r²SCAN gives OsTe2 (osmium ditelluride) (#205) (remark: may be too low, without LO-TO splitting) a high-frequency edge of the phonon DOS of 216 cm⁻¹. r²SCAN+U gives chromium vanadium oxide (CrVO3) (#148) a high-frequency edge of the phonon DOS of 688 cm⁻¹, a frequency of the uppermost LO branch as q → 0 of 671 cm⁻¹, a first moment of the normalized phonon density of states of 405 cm⁻¹, a first-moment Debye temperature of 777 K, a maximum phonon gap of 23 cm⁻¹ and a phonon zero-point energy EZP of 75.3 meV atom⁻¹. r²SCAN predicts that AgAlSiS4 (#82) has a high-frequency edge of the phonon DOS of 560 cm⁻¹, a frequency of the uppermost LO branch as q → 0 of 560 cm⁻¹, a first moment of the normalized phonon density of states of 262 cm⁻¹, a first-moment Debye temperature of 504 K, a maximum phonon gap of 26 cm⁻¹ and a phonon zero-point energy EZP of 48.8 meV atom⁻¹. r²SCAN predicts that ordered W0.75Mo0.25 (#225) has a high-frequency edge of the phonon DOS of 250 cm⁻¹, a first moment of the normalized phonon density of states of 174 cm⁻¹, a first-moment Debye temperature of 334 K, a maximum phonon gap of 22 cm⁻¹, a phonon zero-point energy EZP of 32.4 meV atom⁻¹ and a constant-volume specific heat (Cv, 298 K) of 0.145 J/g·K. r²SCAN gives Ba2YOsO6 (Fm-3m) a high-frequency edge of the phonon DOS of 799 cm⁻¹, a first moment of the normalized phonon density of states of 294 cm⁻¹, a first-moment Debye temperature of 564 K, a maximum phonon gap of 140 cm⁻¹, a phonon zero-point energy EZP of 54.7 meV atom⁻¹ and a constant-volume specific heat (Cv, 298 K) of 0.315 J/g·K. r²SCAN predicts that GdOF (R-3m) has a high-frequency edge of the phonon DOS of 557 cm⁻¹, a frequency of the uppermost LO branch as q → 0 of 545 cm⁻¹, a first moment of the normalized phonon density of states of 276 cm⁻¹, a first-moment Debye temperature of 530 K, a maximum phonon gap of 0 cm⁻¹ and a phonon zero-point energy EZP of 51.4 meV atom⁻¹. r²SCAN+rVV10 gives CsTbSiS4 (P212121) a high-frequency edge of the phonon DOS of 588 cm⁻¹, a frequency of the uppermost LO branch as q → 0 of 588 cm⁻¹, a first moment of the normalized phonon density of states of 220 cm⁻¹, a first-moment Debye temperature of 423 K, a maximum phonon gap of 95 cm⁻¹ and a phonon zero-point energy EZP of 41.0 meV atom⁻¹. r²SCAN+U predicts that Ni2Ge3O8 (#12) has a high-frequency edge of the phonon DOS of 784 cm⁻¹, a first moment of the normalized phonon density of states of 412 cm⁻¹, a first-moment Debye temperature of 790 K, a maximum phonon gap of 18 cm⁻¹, a phonon zero-point energy EZP of 76.6 meV atom⁻¹ and a constant-volume specific heat (Cv, 298 K) of 0.499 J/g·K. r²SCAN+U predicts that BaCo2(PO4)2 (P21/c) has a high-frequency edge of the phonon DOS of 1148 cm⁻¹, a frequency of the uppermost LO branch as q → 0 of 1148 cm⁻¹, a first moment of the normalized phonon density of states of 440 cm⁻¹, a first-moment Debye temperature of 844 K, a maximum phonon gap of 295 cm⁻¹ and a phonon zero-point energy EZP of 81.9 meV atom⁻¹. r²SCAN+rVV10 gives ScAgPo2 (P-3m1) a high-frequency edge of the phonon DOS of 224 cm⁻¹, a frequency of the uppermost LO branch as q → 0 of 224 cm⁻¹, a first moment of the normalized phonon density of states of 92 cm⁻¹, a first-moment Debye temperature of 177 K, a maximum phonon gap of 27 cm⁻¹ and a phonon zero-point energy EZP of 17.2 meV atom⁻¹. r²SCAN+U gives cesium cobalt fluoride (Cs3Co2F9) (#15) a high-frequency edge of the phonon DOS of 569 cm⁻¹, a frequency of the uppermost LO branch as q → 0 of 568 cm⁻¹, a first moment of the normalized phonon density of states of 219 cm⁻¹, a first-moment Debye temperature of 420 K, a maximum phonon gap of 43 cm⁻¹ and a phonon zero-point energy EZP of 40.7 meV atom⁻¹. r²SCAN predicts that MgGa2TeO6 (#15) has a high-frequency edge of the phonon DOS of 792 cm⁻¹, a frequency of the uppermost LO branch as q → 0 of 791 cm⁻¹, a first moment of the normalized phonon density of states of 370 cm⁻¹, a first-moment Debye temperature of 709 K, a maximum phonon gap of 19 cm⁻¹ and a phonon zero-point energy EZP of 68.8 meV atom⁻¹. r²SCAN predicts that ordered PbZr0.25Ti0.75O3 (#107) has a high-frequency edge of the phonon DOS of 859 cm⁻¹, a frequency of the uppermost LO branch as q → 0 of 835 cm⁻¹, a first moment of the normalized phonon density of states of 300 cm⁻¹, a first-moment Debye temperature of 576 K, a maximum phonon gap of 44 cm⁻¹ and a phonon zero-point energy EZP of 55.8 meV atom⁻¹. r²SCAN+rVV10 predicts that ordered CdSe0.25S0.75 (#31) has a high-frequency edge of the phonon DOS of 299 cm⁻¹, a frequency of the uppermost LO branch as q → 0 of 299 cm⁻¹, a first moment of the normalized phonon density of states of 162 cm⁻¹, a first-moment Debye temperature of 311 K, a maximum phonon gap of 51 cm⁻¹ and a phonon zero-point energy EZP of 30.1 meV atom⁻¹. r²SCAN+rVV10 predicts that copper cadmium gallium telluride (CuCd2GaTe4) (#121) has a high-frequency edge of the phonon DOS of 206 cm⁻¹, a frequency of the uppermost LO branch as q → 0 of 206 cm⁻¹, a first moment of the normalized phonon density of states of 116 cm⁻¹, a first-moment Debye temperature of 222 K, a maximum phonon gap of 8 cm⁻¹ and a phonon zero-point energy EZP of 21.5 meV atom⁻¹. r²SCAN+rVV10 gives C2H12F6N2Si (methylammonium hexafluorosilicate) (#58) a high-frequency edge of the phonon DOS of 3371 cm⁻¹, a first moment of the normalized phonon density of states of 1144 cm⁻¹, a first-moment Debye temperature of 2194 K, a maximum phonon gap of 1404 cm⁻¹, a phonon zero-point energy EZP of 212.7 meV atom⁻¹ and a constant-volume specific heat (Cv, 298 K) of 1.23 J/g·K. r²SCAN+rVV10 gives cesium dysprosium zinc selenide (CsDyZnSe3) (#63) a high-frequency edge of the phonon DOS of 245 cm⁻¹, a frequency of the uppermost LO branch as q → 0 of 245 cm⁻¹, a first moment of the normalized phonon density of states of 120 cm⁻¹, a first-moment Debye temperature of 231 K, a maximum phonon gap of 13 cm⁻¹ and a phonon zero-point energy EZP of 22.4 meV atom⁻¹. r²SCAN gives hafnium zirconium nickel antimonide (HfZr2Ni4Sb4) (#121) a high-frequency edge of the phonon DOS of 255 cm⁻¹, a frequency of the uppermost LO branch as q → 0 of 255 cm⁻¹, a first moment of the normalized phonon density of states of 170 cm⁻¹, a first-moment Debye temperature of 326 K, a maximum phonon gap of 0 cm⁻¹ and a phonon zero-point energy EZP of 31.6 meV atom⁻¹. r²SCAN predicts that strontium silver ruthenium fluoride (SrAg2RuF8) (#10) has a high-frequency edge of the phonon DOS of 623 cm⁻¹, a frequency of the uppermost LO branch as q → 0 of 623 cm⁻¹, a first moment of the normalized phonon density of states of 234 cm⁻¹, a first-moment Debye temperature of 449 K, a maximum phonon gap of 115 cm⁻¹ and a phonon zero-point energy EZP of 43.5 meV atom⁻¹. r²SCAN+rVV10 predicts that I2O5 (P21/c) has a high-frequency edge of the phonon DOS of 843 cm⁻¹, a frequency of the uppermost LO branch as q → 0 of 843 cm⁻¹, a first moment of the normalized phonon density of states of 338 cm⁻¹, a first-moment Debye temperature of 649 K, a maximum phonon gap of 53 cm⁻¹ and a phonon zero-point energy EZP of 62.9 meV atom⁻¹. r²SCAN+rVV10 gives magnesium indium tin arsenide (MgIn2SnAs4) (#121) a high-frequency edge of the phonon DOS of 304 cm⁻¹, a frequency of the uppermost LO branch as q → 0 of 304 cm⁻¹, a first moment of the normalized phonon density of states of 161 cm⁻¹, a first-moment Debye temperature of 309 K, a maximum phonon gap of 48 cm⁻¹ and a phonon zero-point energy EZP of 30.0 meV atom⁻¹. r²SCAN+U gives strontium manganese oxide (SrMn4O8) (#12) a high-frequency edge of the phonon DOS of 682 cm⁻¹, a frequency of the uppermost LO branch as q → 0 of 675 cm⁻¹, a first moment of the normalized phonon density of states of 390 cm⁻¹, a first-moment Debye temperature of 749 K, a maximum phonon gap of 0 cm⁻¹ and a phonon zero-point energy EZP of 72.6 meV atom⁻¹. r²SCAN gives RuSeS (#198) a high-frequency edge of the phonon DOS of 382 cm⁻¹, a frequency of the uppermost LO branch as q → 0 of 382 cm⁻¹, a first moment of the normalized phonon density of states of 253 cm⁻¹, a first-moment Debye temperature of 485 K, a maximum phonon gap of 44 cm⁻¹ and a phonon zero-point energy EZP of 47.0 meV atom⁻¹. r²SCAN gives ZrSi64 (P-43m) a high-frequency edge of the phonon DOS of 528 cm⁻¹, a first moment of the normalized phonon density of states of 325 cm⁻¹, a first-moment Debye temperature of 624 K, a maximum phonon gap of 16 cm⁻¹, a phonon zero-point energy EZP of 60.4 meV atom⁻¹ and a constant-volume specific heat (Cv, 298 K) of 0.688 J/g·K. r²SCAN+rVV10 predicts that ZnIn2SnSb4 (I-42m) (remark: may be too low, without LO-TO splitting) has a high-frequency edge of the phonon DOS of 195 cm⁻¹. r²SCAN predicts that lanthanum molybdenum oxide (La6MoO12) (#148) has a high-frequency edge of the phonon DOS of 725 cm⁻¹, a first moment of the normalized phonon density of states of 284 cm⁻¹, a first-moment Debye temperature of 545 K, a maximum phonon gap of 86 cm⁻¹, a phonon zero-point energy EZP of 52.8 meV atom⁻¹ and a constant-volume specific heat (Cv, 298 K) of 0.353 J/g·K. r²SCAN+rVV10 predicts that strontium lanthanum silver selenide (SrLaAgSe3) (#62) has a high-frequency edge of the phonon DOS of 201 cm⁻¹, a frequency of the uppermost LO branch as q → 0 of 201 cm⁻¹, a first moment of the normalized phonon density of states of 115 cm⁻¹, a first-moment Debye temperature of 220 K, a maximum phonon gap of 0 cm⁻¹ and a phonon zero-point energy EZP of 21.3 meV atom⁻¹. r²SCAN+rVV10 predicts that lead selenide (Pb2Se5) (#1) has a high-frequency edge of the phonon DOS of 262 cm⁻¹, a frequency of the uppermost LO branch as q → 0 of 251 cm⁻¹, a first moment of the normalized phonon density of states of 100 cm⁻¹, a first-moment Debye temperature of 192 K, a maximum phonon gap of 47 cm⁻¹ and a phonon zero-point energy EZP of 18.6 meV atom⁻¹. r²SCAN gives Co2P-type MnFeP (remark: may be too low, without LO-TO splitting) a high-frequency edge of the phonon DOS of 443 cm⁻¹. r²SCAN predicts that BaCa2Si3O9 (#2) has a high-frequency edge of the phonon DOS of 1115 cm⁻¹, a frequency of the uppermost LO branch as q → 0 of 1113 cm⁻¹, a first moment of the normalized phonon density of states of 444 cm⁻¹, a first-moment Debye temperature of 852 K, a maximum phonon gap of 89 cm⁻¹ and a phonon zero-point energy EZP of 82.6 meV atom⁻¹. r²SCAN gives La2MgIrO6 (P21/c) (remark: may be too low, without LO-TO splitting) a high-frequency edge of the phonon DOS of 699 cm⁻¹. r²SCAN predicts that Cs2LiAl3F12 (R-3m) has a high-frequency edge of the phonon DOS of 791 cm⁻¹, a frequency of the uppermost LO branch as q → 0 of 785 cm⁻¹, a first moment of the normalized phonon density of states of 319 cm⁻¹, a first-moment Debye temperature of 613 K, a maximum phonon gap of 18 cm⁻¹ and a phonon zero-point energy EZP of 59.4 meV atom⁻¹.